First-principles data

When Zn$_{3}$CdTe$_{4}$ [Pm-3m, #221] is calculated with GGA-PBEsol (remark: doubtful: the cell and its end members may not have kept one structure), the energy of mixing from CdTe and ZnTe in the Fm-3m structure is 25.18 meV/atom.